First-principles data

[PBE0-D3(BJ)//ωB97X-D3(BJ)] gaseous As(CF3), name: (trifluoromethyl)arsenic (remark: not checked against measurements): first vertical ionization energy = 10.02 eV, ionization energy (adiabatic, cation rearranged) = 8.63 eV, vertical EA = 1.58 eV, adiabatic electron affinity (AEA) = 1.69 eV, anion VDE = 1.80 eV
[r2SCAN with HSE06 band edges] anatase TiO2 in I41/amd, Si on Ti's site, in the growth that favours it most, with chemical potentials relative to the elements of -1.08 eV for Si and -2.02 eV for Ti (remark: not checked against measurements): formation energy at the VBM for charge state +3 = -1.48 eV, formation energy at the VBM for charge state +1 = 0.29 eV, formation energy at the VBM for charge state 0 = 1.05 eV, midgap formation energy = 1.05 eV
[RPBE//rev-vdW-DF2] CH₃N(C)CH* → CH₃NCH* + C* on Rh(111) (remark: not checked against measurements): reaction energy at infinite separation of the adsorbed species = -0.26 eV
[DFT-r2SCAN] polar orthorhombic ZrO₂ (space group Pca2₁), (011) layer strained biaxially by -1%, no domain walls, long axis as 1 and polarization direction as 3, fluorite taken as the nonpolar reference (remark: not checked against measurements): piezoelectric stress constant e33 = -1.47 C/m2, piezoelectric stress constant e31 = -1.49 C/m2, piezoelectric stress constant e32 = -1.76 C/m2, piezoelectric stress constant e15 = -0.19 C/m2, piezoelectric stress constant e24 = 0.79 C/m2
[HSE06 on r2SCAN geometries] amorphous 1:3:2 indium-gallium-zinc oxide, O atom (bonded to 2 Ga and 2 Zn at 1.89 to 2.19 Å), defect-free, melt-quenched sample 2 (remark: such values missed their lab check; a learned potential made the glass; the sign means little, as η is near 1): nuclear quadrupole coupling constant C_Q of ¹⁷O = 2.98 MHz
[DFT-r2SCAN] iridium (Ir) in Fm-3m, unsupported nanowire of diameter 0.45 nm with its axis along [110], made, 3 atoms/cell (remark: the relaxation wasn't fully converged; magnetic here, unlike the bulk, perhaps spuriously): average relaxation-induced bond strain with respect to the ideal as-cut geometry = -4.7 %, largest center-to-center distance between atoms across the nanowire = 2.4 Å
[PBE0-D4//rev-vdW-DF2] gaseous Zn2(C7H16NO)2(Et)2 in the saturated vapor over solid Zn2(C7H16NO)2(Et)2 (C7H16NO has SMILES CN(C)CCC(C)(C)[O-]), crystal of discrete molecules packed in P21/c, 2 f.u. in the primitive cell (remark: the same calculation in rev-vdW-DF2 missed its lab check on differences between like compounds; melting and decomposition are ignored; this method overstates metal-organics' vapor pressures, on average over tenfold): equilibrium mole fraction at the temperature corresponding to a vapor pressure of 1 mmHg = 1
[r2SCAN with semicore states] amorphous In-Ga oxide (In:Ga = 3:1), In atom (bonded to 6 O at 2.03 to 2.36 Å), defect-free, quenched sample 3 (remark: such values missed their lab check, which had only other elements; a learned potential made the glass): C_Q (e²qQ/h) of ¹¹⁵In = -386 MHz
[rev-vdW-DF2//r2SCAN+rVV10] amorphous SiO₂ with an OH coverage of 4.1 nm⁻², etch step (*O)3SiF + HCl(g) → (*O)2SiClF + *OH (HCl breaking the Si-O back bond), one Si at the site coordinated before the step to F at 1.58 Å and O at 1.60, 1.61 and 1.63 Å, 1.45 nm² simulation cell (remark: r2SCAN+rVV10 missed its lab check on barriers; one patch of a glass that a learned potential made; one site of one small amorphous model; the reference surface relaxed to a lower form; the surface is metastable, as it has a lower form): activation energy E_a, referenced to the adsorbed state = 1.27 eV, TS energy relative to separated reactants = 0.98 eV, reverse barrier = 1.66 eV
[LAK on r2SCAN geometries] amorphous In-Ga-Zn oxide (In:Ga:Zn = 2:1:1), H atom (neighbours Zn at 1.64 Å (which has 3 O), In at 1.83 Å (5 O); nearest O at 2.67 and 2.83 Å) at interstitial H (charge -1; as H on metal; nearest metals Zn at 1.6 Å, In at 1.8 Å, In at 3.2 Å, In at 3.4 Å and Ga at 3.5 Å) (remark: such values missed their lab check, which had only other elements; a learned potential made the glass; usually not the lowest form at this charge; includes a lasting rearrangement of the glass): ²H QCC (C_Q) = 0.084 MHz, electric field gradient asymmetry parameter = 0.14
[HSE06 (relaxed in HSE06)] an interstitial N2 molecule in amorphous Ga-Zn oxide (Ga:Zn = 1:1), at a site beside a void where it rests at charge 0 as an N2 molecule, with N bonded to no metal, and N bonded to Zn at 2.21 Å, Fermi level at the conduction band minimum, against N2 gas (remark: a learned potential made the glass; not checked against measurements; without dispersion; one site in one model): E_f (q = 0) = 0.95 eV
[r2SCAN + T-matrix] cubic diamond (carbon), Ti_C center, charge state q = 0 (remark: not checked against measurements): resonance frequency for phonon scattering = 7.0 THz